First-principles data

* Al2GeTe (I-42d): r²SCAN mass density 3.94 g/cm3, E_hull (compound itself excluded from the hull) -5 meV atom⁻¹, cohesive energy per atom 3.60 eV atom⁻¹
* bavsiite (BaVSi2O7): r2SCAN+U mass density 4.14 g/cm3, E_hull (compound itself excluded from the hull) 10 meV atom⁻¹; vs measured: BaVSi2O7 (suzukiite): density = 4 g/cm³
* FeCo4In5 (#123): r²SCAN mass density 9.24 g/cm3, E_hull (compound itself excluded from the hull) 259 meV atom⁻¹, cohesive energy per atom 3.35 eV atom⁻¹, Fermi-level density of states 0.32 per eV per atom
* Zn2Mn3O8 (#186): r2SCAN+U mass density 5.31 g/cm3, E_hull (compound itself excluded from the hull) 14 meV atom⁻¹; vs measured: Zn2Mn3O8 (ordered spinel): density = 5.06 g/cm³ (X-ray density)